DFT results

the Σ99 (7 7 10)[1-10] symmetric tilt grain boundary in bcc W was studied in GGA-PBEsol (remark: the same calculation in r2SCAN missed its lab check), where its σ_GB (grain boundary energy) equals 2.434 J/m2.
Within GGA-PBEsol, the Σ35 (513)[11-2] symmetric tilt grain boundary in CsCl-type IrAl (remark: not checked against measurements) is found to have a σ_GB (grain boundary energy) of 1.565 J/m2.
Within RPBE, the Σ67 (337)[1-10] symmetric tilt grain boundary in fluorite NiSi2 (remark: not checked against measurements; a lower structure may exist; may depend on the cell's size) is found to have a σ_GB (grain boundary energy) of 0.649 J/m2.
the (101) twin boundary in C54 TiSi2 (with a the shortest axis and c the longest) was studied in GGA-PBEsol (remark: not checked against measurements), where its σ_GB (grain boundary energy) equals 0.294 J/m2.
Within GGA-PBEsol, the Σ51 (551)[1-10] symmetric tilt grain boundary in rock-salt HfN (remark: not checked against measurements; a lower structure may exist) is found to have a σ_GB (grain boundary energy) of 2.105 J/m2.
the asymmetric (1 0 1)/(-5 -3 1) GB (θ = 111°) in NiSi with the MnP structure was studied in r²SCAN (remark: not checked against measurements), where its grain boundary formation energy equals 1.12 J/m2.
the Σ5 (110)/(7-10)[001] asymmetric tilt grain boundary in bcc Nb was studied in r²SCAN (remark: this method missed its lab check; may depend on the cell's size), where its grain boundary formation energy equals 1.3 J/m2 and its ΔV/A equals 0.20 Å.
Within RPBE, the Σ19 [-111](532) symmetric tilt boundary in face-centred cubic Rh (remark: the same calculation in r2SCAN missed its lab check) is found to have a σ_GB (grain boundary energy) of 1.255 J/m2.
Within r²SCAN, the Σ15 (5-12)[11-2] symmetric tilt grain boundary in fcc Au (remark: this method missed its lab check) is found to have a grain boundary formation energy of 0.417 J/m2 and a ΔV/A of 0.31 Å.
Cu (fcc) Σ=5 symmetric tilt GB, GB plane (310), rotation axis [001] was studied in GGA-PBEsol (remark: the same calculation in r2SCAN missed its lab check), where its σ_GB (grain boundary energy) equals 1.017 J/m2.
Within RPBE, the asymmetric 22° grain boundary (10 -9 -1 7)/(5 -11 6 7) in hcp Ru (remark: not checked against measurements) is found to have a grain boundary formation energy of 1.85 J/m2.
Within GGA-PBEsol, the C11b-phase WSi2 bicrystal boundary of symmetric tilt type, with grain boundary plane (501) and rotation axis [010] (remark: not checked against measurements) is found to have a σ_GB (grain boundary energy) of 1.568 J/m2.
Within r²SCAN, the (21-33) twin boundary in WC-type TaN (remark: not checked against measurements; a lower structure may exist) is found to have a grain boundary formation energy of 3.17 J/m2 and a ΔV/A of 0.73 Å.
the C11b MoSi2 (-9 3 4)/(7 -1 -16) 59° asymmetric grain boundary was studied in GGA-PBEsol (remark: not checked against measurements), where its grain boundary formation energy equals 2.33 J/m2.
Within GGA-PBEsol, the Σ3 (112)[1-10] symmetric tilt grain boundary in rock-salt MgO (remark: not checked against measurements) is found to have a σ_GB (grain boundary energy) of 2.084 J/m2.
Σ3 (77-5)/(-1 -1 11)[1-10] asymmetric tilt grain boundary in fcc Al was studied in RPBE (remark: the same calculation in r2SCAN missed its lab check), where its σ_GB (grain boundary energy) equals 0.359 J/m2.
Within GGA-PBEsol, the Σ13 (431)[-111] symmetric tilt grain boundary in L12 Al3Sc (remark: not checked against measurements) is found to have a σ_GB (grain boundary energy) of 1.114 J/m2.
the (-112) twin interface in monoclinic ZrO2 was studied in r²SCAN (remark: not checked against measurements; a lower structure may exist; may depend on the cell's size), where its σ_GB (grain boundary energy) equals 1.321 J/m2 and its ΔV/A equals 0.45 Å.
the Σ59 (553)[1-10] symmetric tilt grain boundary in CsCl-type RhAl was studied in RPBE (remark: not checked against measurements), where its σ_GB (grain boundary energy) equals 1.361 J/m2.
Σ3 (11-1)/(-1-15)[1-10] asymmetric tilt grain boundary in fcc Ir was studied in RPBE (remark: the same calculation in r2SCAN missed its lab check), where its σ_GB (grain boundary energy) equals 1.395 J/m2.
Within r²SCAN, the Σ33 (225)[1-10] symmetric tilt grain boundary in CsCl-type RuAl (remark: not checked against measurements; a lower structure may exist) is found to have a grain boundary formation energy of 1.4 J/m2 and a ΔV/A of 0.43 Å.
Within GGA-PBEsol, the (42-61)-twin boundary in WC-prototype MoP (remark: not checked against measurements) is found to have a σ_GB (grain boundary energy) of 1.857 J/m2.
Within GGA-PBEsol, the Σ29 (520)[001] symmetric tilt grain boundary in bcc Mo (remark: the same calculation in r2SCAN missed its lab check) is found to have a σ_GB (grain boundary energy) of 2.133 J/m2.
Within GGA-PBEsol, the Σ7 (321)[-111] symmetric tilt grain boundary in rock-salt ZrN (remark: not checked against measurements) is found to have a σ_GB (grain boundary energy) of 2.509 J/m2.
Within RPBE, the Σ9 (114)[1-10] symmetric tilt grain boundary in bcc Ta (remark: the same calculation in r2SCAN missed its lab check; may depend on the cell's size) is found to have a σ_GB (grain boundary energy) of 1.159 J/m2.
the (130) twin interface in monoclinic HfO2 was studied in HSE (remark: not checked against measurements; a lower structure may exist), where its σ_GB (grain boundary energy) equals 1.383 J/m2.
Within RPA, the Σ9 (111)/(-1-15)[1-10] asymmetric tilt grain boundary in diamond-cubic Si (remark: not checked against measurements; a coarse k-mesh) is found to have a σ_GB (grain boundary energy) of 0.770 J/m2.
the Σ33 (225)[1-10] symmetric tilt grain boundary in rock-salt TiN was studied in RPBE (remark: not checked against measurements), where its σ_GB (grain boundary energy) equals 2.392 J/m2.
Within RPBE, the Σ59 (553)[1-10] symmetric tilt grain boundary in fluorite CoSi2 (remark: not checked against measurements; may include another fault beside the boundary; a lower structure may exist; may depend on the cell's size) is found to have a σ_GB (grain boundary energy) of 1.022 J/m2.
the (10-11) twin boundary in corundum Al2O3 was studied in HSE (remark: not checked against measurements; a lower structure may exist), where its σ_GB (grain boundary energy) equals 1.210 J/m2.
the Σ = 3 (11-1)/(-1-15)[1-10] asymmetrical tilt boundary in CsCl-type NiAl was studied in GGA-PBEsol (remark: not checked against measurements), where its σ_GB (grain boundary energy) equals 0.573 J/m2.